First-principles data

Q: What does HSEsol give for the (001) facet of monoclinic HfO2 (P2_1/c) (10.4 Å thin film) (remark: doubtful: the cells may differ in a second way, such as a distortion that only some of them made, so their differences needn't come from the stated change)?
A: The electron affinity (EA) is 3.0 eV.
Experiment gives HfO2 (phase not stated) an electron affinity of 2.7 eV.

Q: What does rVV10 give for the (100) facet of In2S2Se (C2) (19.8 Å thin film)?
A: The electron affinity (EA) is 5.7 eV.